Crystal  Symmetry  Case  Functional  Cell volume per atom [A^3/atom]
Ti16Nb4N20H  P-4, no. 81  treated as non-magnetic  DFT-r2SCAN  10